Computed values

rhombohedral cobalt metagermanate [#148] / r2SCAN+U / computed least direct gap 3.16 eV
rhombohedral NiTi₃Sb₂(PO₄)₆ [#146] / hybrid DFT (HSE06) / computed least direct gap 1.89 eV / computed band gap with spin-orbit coupling 1.86 eV
Ag2TaNbO6 [P21212] / DFT (r2SCAN) / computed least direct gap 2.15 eV / computed band gap with spin-orbit coupling 2.05 eV
monoclinic diantimony pentoxide [#15] / hybrid DFT (HSE06) / computed least direct gap 2.36 eV / computed band gap with spin-orbit coupling 2.34 eV / computed least direct gap with spin-orbit coupling 2.37 eV [experiment: Sb2O5 (phase not stated): band gap 3.0 eV (anodic passive film on the metal)]
monoclinic Ba₂RuO₅(OH) [#8] / hybrid DFT (HSE06) / computed least direct gap 1.41 eV
orthorhombic KTaB₂O₆ [#31] / hybrid DFT (HSE06) / computed least direct gap 5.58 eV / computed band gap with spin-orbit coupling 5.24 eV / computed least direct gap with spin-orbit coupling 5.52 eV
Cs2NbI4F2 [I4/mmm] / hybrid DFT (HSE06) / computed least direct gap 2.73 eV
monoclinic C₆H₄N₂O₂S₃ [#14] / hybrid DFT (HSE06) / computed least direct gap 4.16 eV / computed band gap with spin-orbit coupling 4.10 eV